Computed values

Sr3HfTi2O9 [P-3m1] / r²SCAN / energy separation between the two highest valence bands: 0.00 eV